Computed values

## C3H3BrN2O3 (P21/m)
r2SCAN+D3(BJ) results
electron effective mass: 4.55 m_e

## CuCaAlSe3 (Cm)
SG4 results
electron effective mass: 0.18 m_e